When FeRuSnZr (F-43m, No. 216) (+0.8% uniaxial strain along [110]) is calculated with MACE-MPA-0 (machine-learned potential), the lowest optical phonon at the zone centre (negative if imaginary) is 181.4 cm⁻¹.
We ran PET-OMAD-S (machine-learned potential) on BNaPd3 (P6/mmm, No. 191) and found that its lowest optical phonon at the zone centre (negative if imaginary) is 82.35 cm⁻¹.
We ran GGA-PBEsol on IrNaTe2 (P-3m1, No. 164) and found that its lowest optical phonon at the zone centre (negative if imaginary) is 110.5 cm⁻¹.
We ran MACE-MPA-0+D3(BJ) (machine-learned potential) on Co4P4S3Se (R3, No. 146) (-1.2% biaxial strain in the (10-10) plane) and found that its volume is 13.2 Å³ per atom.
When Ag3SSe3V (R3m, No. 160) is calculated with DFT-LDA (remark: without LO-TO splitting), the highest zone-center phonon is 397 cm⁻¹.
When Zn3Zr (Pm-3m, No. 221) is calculated with HSE06 hybrid DFT, the calculated band gap is 0.00 eV.
When Ag2F6Sn (P-31m, No. 162) is calculated with DD-r²SCANH, the calculated band gap is 5.55 eV.
When GaIn4N5 (R3m, No. 160) is calculated with GGA-PBEsol, the volume is 14.7 Å³ per atom.
We ran HSE06 hybrid DFT on Hg2Mg2SSe3 (P3m1, No. 156) and found that its lowest optical phonon at the zone centre (negative if imaginary) is 22.46 cm⁻¹.
When In2SnSTe2 (P3m1) is calculated with HSE06 hybrid DFT, the elastic constant C33 is 29.21 GPa, the elastic constant C44 is 15.05 GPa, the Poisson's ratio (Hill average) is 0.314, the longitudinal speed of sound in a polycrystal is 2.843 km/s, the transverse speed of sound in a polycrystal is 1.479 km/s and the elastic Debye temperature is 159.8 K.
When CdPdSr (P-6m2, No. 187) is calculated with GGA-PBEsol (remark: doubtful), the mean Fermi velocity is 6.381 10⁵ m/s.
When AsBrSe (P2_1/m, No. 11) (on the lattice of AsSeCl) is calculated with CAM-B3LYP, the calculated smallest direct gap is 3.774 eV.
We ran r2SCAN meta-GGA on Nb3Zn2 (I4/mmm) and found that its density is 8.115 g/cm³, its mean distance to the nearest neighbour is 2.765 Å, its lattice constant a is 3.355 Å, its lattice constant c is 14.88 Å and its mean distance from the Zn site to its 14 nearest neighbours is 2.983 Å.
We ran r2SCAN meta-GGA on Nb5Pt2Ta3 (Amm2, No. 38) and found that its longest distance from Pt to its first shell of neighbours is 3.055 Å.
When InGa2AuAs4 (Pmm2) is calculated with r2SCAN meta-GGA, the lowest optical phonon at the zone centre (negative if imaginary) is 40.41 cm⁻¹.
When Ca3Y (Pm-3m) is calculated with GGA-PBEsol, the density of states within about 0.2 eV of the Fermi level is 2.068 states/eV per atom, the mean Fermi velocity is 1.948 10⁵ m/s, the Drude plasma energy (mean over directions) is 3.117 eV and the resistivity times mean free path, ρλ (mean over directions) is 14.46 10⁻¹⁶ Ω m².
We ran r2SCAN meta-GGA on Se2Te5Zn7 (R3m, No. 160) (remark: without LO-TO splitting) and found that its highest zone-center phonon is 228 cm⁻¹.
We ran rev-vdW-DF2 on Ge3S8Sn (P1, No. 1) (remark: doubtful) and found that its electron effective mass is 0.45 electron masses.
When BiS3Sc (P2_1/m, No. 11) is calculated with GGA-PBEsol, the volume is 24.9 Å³ per atom.
When TiMoZnAl (Pmmm) is calculated with SevenNet-0 (machine-learned potential), the volume is 15.2 Å³ per atom.
When GaRhS (Pmn2_1, No. 31) (+2% uniaxial strain along [010]) is calculated with rMS-RPBEl, the volume is 16.3 Å³ per atom.
When Ge3Y (Cmcm, No. 63) (+2.4% biaxial strain in the (010) plane, other dimensions held) is calculated with MACE-MPA-0 (machine-learned potential), the lowest optical phonon at the zone centre (negative if imaginary) is -52.91 cm⁻¹.
We ran GGA-PBEsol on CGa2LaRu2 (P4/mmm, No. 123) (remark: without LO-TO splitting) and found that its highest zone-center phonon is 491 cm⁻¹.
We ran r2SCAN meta-GGA on half-Heusler RuTeZr and found that its volume is 20.8 Å³ per atom.
When InMg2 (Immm, No. 71) is calculated with PET-OMat-S (machine-learned potential), the formation energy is -0.08 eV per atom.
We ran rev-vdW-DF2 on AsCdSb (P3m1, No. 156) and found that its bulk modulus is 39 GPa.
We ran AM05 on ScZrRuCu (F-43m) (on the lattice of ScZrRuIr) (remark: doubtful) and found that its mean Fermi velocity is 4.100 10⁵ m/s.
We ran PBEsol+SOC on TiMnTe4 (P-3m1) (at 0.5 GPa) and found that its density of states within about 0.2 eV of the Fermi level is 0.656 states/eV per atom, its largest spin moment on one atom is 2.992 μB and its largest orbital moment on one atom, in size is 0.077 μB.
When CsIn2KPb2 (P4mm, No. 99) (+2.25% shear strain between [100] and [001]) is calculated with HSE06 hybrid DFT, the lowest optical phonon at the zone centre (negative if imaginary) is 21.46 cm⁻¹.
We ran HSE06 hybrid DFT on Br6Cd2Sr (P-62m, No. 189) and found that its calculated smallest direct gap is 2.171 eV.
We ran r2SCAN meta-GGA on CGeSc2 (R3m, No. 160) (remark: without LO-TO splitting) and found that its highest zone-center phonon is 556 cm⁻¹.
We ran PET-OMat-S (machine-learned potential) on InGa2Al2P5 (R3m) and found that its bulk modulus is 74 GPa.